DFT results

We ran HSE on Sr2ScAgO6 [No. 225] and found that its computed minimum direct energy gap is 1.861 eV. When Te [R-3] (at 2 GPa) is calculated with sX-LDA, the computed minimum direct energy gap is 0.756 eV. Experimentally, Te (P3121) at ambient pressure has a band gap of 0.33 eV (0 K, direct).